DFT results

Crystal & Space group & System & Functional & Remark & Result \\
\hline
Sm4SbSe3 & I4/mmm & - & HSE & doubtful: the cells may be in different spin or electronic states, so their differences needn't come from the stated change & mean density of states in a window of roughly ±0.2 eV centred on E$_F$ 1.289 states/eV per atom; near-E$_F$ spin polarization 93.19 %; maximum atom-resolved spin moment 5.742 Bohr magnetons \\
monoclinic TaNb$_4$VC$_3$ & Cm, no. 8 & - & optB88-vdW & - & mean density of states in a window of roughly ±0.2 eV centred on E$_F$ 0.429 states/eV per atom \\
hexagonal Rh$_3$GaGe$_2$ & P6/mmm, no. 191 & - & GGA-PBEsol & - & mean density of states in a window of roughly ±0.2 eV centred on E$_F$ 0.402 states/eV per atom; Voigt–Reuss–Hill shear modulus 82.39 GPa; Hill Young's modulus E$_H$ 213.4 GPa; C$_{11}$ 280.5 GPa; C$_{12}$ 117.7 GPa; C$_{13}$ 111.2 GPa \\
orthorhombic RuNi$_3$Ge$_2$Si$_2$ & Amm2, no. 38 & +1% uniaxial strain along [010] & GGA-PBEsol & - & mean density of states in a window of roughly ±0.2 eV centred on E$_F$ 0.196 states/eV per atom; total energy per atom referenced to zero strain 0.249 meV/atom; σ (uniaxial, tension positive) 0.954 GPa \\
orthorhombic KGaOS & Pmm2, no. 25 & - & LDA & - & mean density of states in a window of roughly ±0.2 eV centred on E$_F$ 0.104 states/eV per atom \\
tetragonal Au$_2$CuGa & P4/mmm, no. 123 & - & r²SCAN & - & mean density of states in a window of roughly ±0.2 eV centred on E$_F$ 0.270 states/eV per atom; average v$_F$ 11.41 10⁵ m/s \\
KNp2S6 & Immm & - & PBEsol+SOC & - & mean density of states in a window of roughly ±0.2 eV centred on E$_F$ 1.217 states/eV per atom; maximum atom-resolved spin moment 3.082 Bohr magnetons; maximum on-site orbital magnetic moment (absolute value) 2.347 Bohr magnetons \\
monoclinic TiSeTe & P2$_1$/m, no. 11 & - & rev-vdW-DF2 & - & mean density of states in a window of roughly ±0.2 eV centred on E$_F$ 0.419 states/eV per atom \\
trigonal Pt$_2$Ni$_3$Pb$_4$ & P3m1, no. 156 & -2.25% biaxial strain in the (0001) plane & HSE & - & mean density of states in a window of roughly ±0.2 eV centred on E$_F$ 0.372 states/eV per atom; total energy per atom referenced to zero strain 13.65 meV/atom; average in-plane stress (tensile positive) -5.257 GPa \\
tetragonal PdAl$_2$Br$_4$Cl$_2$ & I4/mmm, no. 139 & - & MVS & - & mean density of states in a window of roughly ±0.2 eV centred on E$_F$ 0.303 states/eV per atom \\
Sc2S & P63mc & at 1 GPa & r²SCAN & - & mean density of states in a window of roughly ±0.2 eV centred on E$_F$ 0.891 states/eV per atom \\
tetragonal PtPd$_2$Tl & P4/mmm, no. 123 & +0.8% biaxial strain in the (001) plane & MS-B86bl & - & mean density of states in a window of roughly ±0.2 eV centred on E$_F$ 0.845 states/eV per atom; average v$_F$ 3.336 10⁵ m/s \\